First-principles data

## HF/SnO₂(110) (rutile, 3.1 molecules nm⁻² adsorbed on the clean surface), removal of one surface atom as H2O(g), 1.29 nm² cell
HSE06//r2SCAN+rVV10 results
remark: not checked against measurements; an upper bound; sensitive to the slab's thickness
ΔE_rem (minimum over sites found, any ligands supplied by the surface): 3.37 eV

## the gas-phase protolysis Si(CH3)4 + CH3SH → Si(CH3)3(SCH3) + CH4
transition-state theory with Eckart tunneling on PW6B95-D3(BJ)//ωB97X-D3(BJ) results
remark: the same calculation in ωB97M-V missed its lab check on rates
common logarithm of the high-pressure limiting rate coefficient in cm³ molecule⁻¹ s⁻¹ at 100 °C: -44.6
common logarithm of the high-pressure limiting rate coefficient in cm³ molecule⁻¹ s⁻¹ at 200 °C: -38.2
common logarithm of the high-pressure limiting rate coefficient in cm³ molecule⁻¹ s⁻¹ at 300 °C: -33.9
common logarithm of the high-pressure limiting rate coefficient in cm³ molecule⁻¹ s⁻¹ at 400 °C: -30.9

## As2Se3 (space group C2/m), interstitial Li
r2SCAN+rVV10 results
Q_Bader(Li), q = +1: 0.89 e

## amorphous ternary oxide containing indium and gallium in a mole ratio of 1 to 2, In atom (neighbours O at 2.06, 2.09, 2.09, 2.18, 2.40 and 2.53 Å; nearest metal Ga at 2.95 Å; 2.69 Å from the defect) at interstitial H (charge +1; as a hydroxyl; nearest metals Ga at 2.5 Å, In at 2.6 Å, Ga at 2.6 Å, In at 2.7 Å and In at 2.9 Å)
DFT-r2SCAN results
remark: not checked against measurements; a learned potential made the glass; without the cell's charged background, about 0.2 eV higher per unit of positive charge; with the core hole its sign may differ
In 1s binding energy shift in the initial-state approximation, relative to the In mean in the pristine film: 0.55 eV
initial-state chemical shift of the In 1s XPS binding energy from the same atom's defect-free value: 0.43 eV

## oxygen vacancy with incorporated sulfur near the interface between amorphous HfO₂ and the amorphous SiO₂ beneath it, 0.3 Å into the amorphous HfO2 from interface 1
DFT-r2SCAN results
remark: one site in one model; the glass itself may hold the carrier; the same calculation in HSE06 missed its lab check
thermodynamic transition level ε(0/-1) relative to the valence band maximum of amorphous HfO₂: 4.32 eV

## Co(0001) (one adatom), added Co atom (originally bonded to 3 Co) carrying 1 hfac, 1.31 nm² cell
r2SCAN+rVV10 results
remark: a state may be metastable
q_Bader(Co): 0.62 e
total ligand charge from Bader analysis: -1.73 e
outward movement of the Co atom: 0.08 Å
d_min(Co–surface): 2.30 Å
number of bonds still linking the Co atom to the surface: 4

## Ru(0001), with a quarter layer of O in hcp hollows (2×2), C atom (bonded to O and Co, and to 3 Ru of the surface; one of 3 alike) of intact adsorbed Co(CO)3(NO), coverage 0.99 per nm²
r2SCAN ΔSCF on r2SCAN+rVV10 geometries results
remark: not checked against measurements
C 1s CLS with the bare substrate's work function added, vs. gaseous Co(CO)₃(NO) (C site bonded to O and Co): -3.25 eV
initial-state part of the C 1s shift (relative to C bonded to O and Co in gaseous Co(CO)3(NO), after adding the adsorbate-free surface's work function): 0.26 eV
final-state (screening) part of the C 1s shift (relative to C bonded to O and Co in gaseous Co(CO)3(NO), after adding the adsorbate-free surface's work function): -3.51 eV

## hydrolytic Sn–N bond cleavage with H₃O⁺ in acidic aqueous solution (oxidised tin nitride surface modelled as a SnF₃-NHSn(OH)₃ cluster), 3 further explicit waters, etchant at 1 mol/L, hydrolysis
ωB97M-V/SMD//B3LYP-D4 results
remark: this method missed its lab check; includes the metal's uptake of water; the metal may hold too few waters; forms with a further bridge, which can be much lower, were left out
complexation free energy at 25 °C (reactant complex minus separated reactants): -173.8 kJ/mol
TS ΔG relative to infinitely separated reactants, Sn-N cleavage and H transfer, 25 °C: -84.3 kJ/mol
ΔG_PC relative to isolated reactants (T = 25 °C): -180.5 kJ/mol